Simulation summary

compound & case & functional & remark & result \\
\hline
polar orthorhombic (Pca21) HfO2 with Ba on 3.12% of the cation sites and compensating vacancies on 1.56% of the O sites & (001) film at +1% biaxial strain, one quasi-random Hf31BaO63 cell, uniform polarization reversal with the polar and spacer layers swapping roles & r2SCAN meta-GGA & not checked against measurements & switching barrier 29.9 meV per formula unit; energy of the reversed state relative to the start, with the dopants left in place 21.8 meV per formula unit; spontaneous polarization (half the charge switched along c) 43.4 μC/cm² \\
substitutional chlorine impurity (Cl_O) in an amorphous oxide of In and Ga in the atomic ratio 3:1 & O site, d(O–Ga) = 1.84, 1.88 Å and d(O–In) = 2.18 Å in the pristine structure, E_F = E_CBM, chemical potentials from ½Cl₂ and ½O₂ & HSE06 (relaxed in HSE06) & a learned potential made the glass; not checked against measurements; one site in one model & formation energy (charge +1) 2.28 eV \\
6-layer stack of InSe in AbbA BccB CaaC AbbA BccB CaaC stacking & stacking notation starts at the bottom, capitals mark anions & DFT-LDA & not checked against measurements & spacing between the facing atomic planes of layers 1 and 2 (from the bottom) 2.866 Å; spacing between the facing atomic planes of layers 2 and 3 (from the bottom) 2.865 Å; spacing between the facing atomic planes of layers 3 and 4 (from the bottom) 2.871 Å; spacing between the facing atomic planes of layers 4 and 5 (from the bottom) 2.866 Å; spacing between the facing atomic planes of layers 5 and 6 (from the bottom) 2.867 Å \\
hydroxylated β-Ga2O3(010), with 5.8 terminal OH and 5.8 bridging OH per nm² & reaction O-H* + MgCp2 → O-Mg(C5H5)* + CpH (first ligand exchange), 1.37 nm² cell & HSE06-D3(BJ)//r2SCAN+rVV10 & r2SCAN+rVV10 missed its lab check on barriers; a higher saddle may lie on the way & activation barrier (from the adsorbed state) 0.34 eV; transition-state energy (relative to the separated reactants) -1.45 eV; reverse barrier (from the adsorbed products) 0.69 eV; overall barrier (largest rise from any state to a later one, desorption included) 0.76 eV \\
TiF₂/C54-TiSi₂(111) (Si-terminated) & - & rev-vdW-DF2 & - & net Bader charge on the adsorbate 0.40 e; work function change on adsorption (one adsorbate per 1.36 nm²) 0.41 eV; highest harmonic wavenumber of the adsorbate 675 cm-1 \\
a-In–Ga–Zn–O with cation ratio In:Ga:Zn = 2:2:1 & O atom (bonded to 1 In and 2 Ga; 3.34 Å from the defect) at interstitial H (charge -1; as a hydroxyl; nearest metals Ga at 2.3 Å, Ga at 2.8 Å, In at 2.9 Å, Zn at 2.9 Å and In at 3.3 Å) & r2SCAN meta-GGA & such values missed their lab check; a learned potential made the glass; metals trap two of the electrons, and in HSE06 such forms are almost never as stable as charge +1; includes a lasting rearrangement of the glass & quadrupole coupling C_Q of ¹⁷O 5.04 MHz; field-gradient asymmetry η 0.73 \\
gas-phase ion-pair formation e⁻ + [AlMe2(OiPr)]2 → AlMe2(OiPr)⁺ + AlMe2(OiPr)⁻ + e⁻ & - & PBE0-D3(BJ)//ωB97X-D3(BJ) & not checked against measurements & thermochemical threshold energy at 0 K 11.34 eV \\
excess Ge atom in non-crystalline SiO₂ & total cell charge 0, mean over cells of the lowest-energy site & r2SCAN meta-GGA & not checked against measurements; a learned potential made the glass & solution energy (against bulk Ge) 2.66 eV; solution energy (against a free Ge atom) -1.22 eV \\
gas-phase dissociative ionization e⁻ + Nb(NtBu)Br → Nb(NtBu)⁺ + Br + 2 e⁻ & - & ωB97M-V//ωB97X-D3(BJ) & not checked against measurements & thermochemical threshold energy at 0 K 10.35 eV \\
amorphous Al₂O₃ with 7.2 OH/nm² & reaction O-[C2H6ClSi]* + MoO2Cl2 → O-MoOCl2(O[C2H6ClSi])* at a full inhibitor layer of dichlorodimethylsilane (bound by SiMe2Cl2 + H* → SiC2H6Cl* + HCl; 3.6 per nm²), less one molecule per cell,, 1.11 nm² supercell, gas pressure 10 Pa & transition-state theory on rev-vdW-DF2//r2SCAN+rVV10 & not checked against measurements; one patch of a glass that a learned potential made; the slab has a lower form; with estimated vibrations & Arrhenius activation energy of the reaction from the adsorbed state (400 °C) 0.88 eV; log10 of the rate constant of the reaction from the adsorbed state in s⁻¹ (400 °C) 4.8; log10 of the reverse rate constant in s⁻¹ (400 °C) 3.5; log10 of the forward rate per site in s⁻¹, ignoring the reverse reaction (400 °C) -4.5 \\
La-doped wurtzite Al₀.₇₅Sc₀.₂₅N with La on 16.7% of cation sites & (0001)-oriented film at +3% biaxial strain, single Al₂₈Sc₁₂La₈N₄₈ special quasirandom structure, lowest unconstrained polarization-switching path found for 48 formula units & r2SCAN+rVV10 & - & volume per cation site (at the transition state) 26.43 Å³; c/a ratio (at the transition state) 1.468; calculated band gap (at the transition state) 2.51 eV \\
the reaction RuCl(CO)3* → Ru(CO)3* + Cl* on Ru(0001) & - & r2SCAN+rVV10//rev-vdW-DF2 & this method puts whole depositions too far uphill & reaction energy (each species adsorbed separately) -0.17 eV \\
scission of surface-bound CC(O)CHC(C)O into surface-bound CHC(C)O and CCO on Rh(211) predosed with O to 5.6 atoms/nm² & A = 1.07 nm² & rev-vdW-DF2 & not checked against measurements; the layer rearranges into a higher form than its reference, and a lower one may exist; the search may have missed a lower arrangement of the layer & reaction energy (each species adsorbed separately) -0.19 eV \\
gas-phase reaction VCl4 + NH3 → VCl3(NH2) + HCl & - & PBE0-D3(BJ) & not checked against measurements & reaction enthalpy at 298 K 30.6 kJ/mol; reaction entropy at 298 K and 1 bar 16 J/(mol K) \\
m-ZrO₂ & S on the O site, O site with Zr coordination number 3 and average bond distance 2.09 Å, supercell moment 0 μB for charge +4, 1 μB for charge +3 & r2SCAN meta-GGA & it has rearranged away from the named sites; one charge is never the lowest (negative U); such values missed their lab check & relaxation energy (charge +4, from the geometry of charge +3) 2.12 eV; relaxation energy (charge +3, from the geometry of charge +4) 1.74 eV \\
reaction Al(acac)(CH3)* → Al(CH3)* + acac* on Al-terminated RuAl(100) & acac: acetylacetonate & RPBE//rev-vdW-DF2 & - & activation barrier from the adsorbed reactant 1.84 eV \\